First-principles data

LiScSe2 (R-3m, no. 166), neutral Se vacancy, Se-rich by r2SCAN -> formation energy 4.2 eV
Mg4Be6O(PO4)6 (P23) by r2SCAN -> bulk modulus B 81 GPa
MgSb2O6 (P42/mnm) by r2SCAN -> mass density 5.99 g/cm^3, energy relative to competing phases -139 meV per atom, cohesive energy per atom 4.60 eV/atom [measured: density 5.99 g/cm³ (byströmite, calculated from X-ray cell)]
ScTaCo2Sb2 (I-42d, no. 122) by r2SCAN -> shear modulus G 89 GPa, E 222 GPa
Ni5Mo9O32 (P2) by r2SCAN+U+rVV10 -> maximum local magnetic moment 1.68 Bohr magnetons, saturation magnetisation μ_0M_s 0.00 T, energy by which FM order is favored over the best competing order -5 meV per magnetic atom
CaZr35 (P6/mmm, no. 191) by r2SCAN -> formation energy per atom 0.0 eV/atom
BaGd2O4 (Pnma, no. 62) by r2SCAN -> formation energy per atom -3.5 eV/atom
ZnHfN2 (P3m1) by HSEsol -> calculated smallest direct gap 3.81 eV, mass density 9.55 g/cm^3, energy relative to competing phases -72 meV per atom
Li4FeNb3O12 (R3, no. 146) by r2SCAN (remark: the magnetic order is undecided) -> maximum local magnetic moment 2.19 Bohr magnetons, saturation magnetisation μ_0M_s 0.17 T, energy by which FM order is favored over the best competing order 0.0 meV per magnetic atom
NaCaSbTe3 (Cm) by r2SCAN+rVV10 -> mass density 4.93 g/cm^3, energy relative to competing phases 26 meV per atom, cohesive energy per atom 3.25 eV/atom
HfZr2C3 (Immm) by r2SCAN -> bulk modulus B 236 GPa
YBi6Te5 (P-3m1, no. 164) by r2SCAN+D4 -> formation energy per atom -0.5 eV/atom
HgAl2SiO6 (C2, no. 5) by a fit to the RPA's screening (on r2SCAN's bands) -> inverse screening length μ 1.42 Å⁻¹
V3FePt2 (P4/mmm, no. 123) by r2SCAN -> net magnetization 0.0 Bohr magnetons per atom
(010)-oriented Na2ZnSe2 surface (Ibam, no. 72) by r2SCAN+rVV10 -> ionization potential 5.0 eV
(100)-oriented Y3Ru2In surface (Cmcm, no. 63) by r2SCAN+rVV10 -> surface energy σ 1.5 J m-2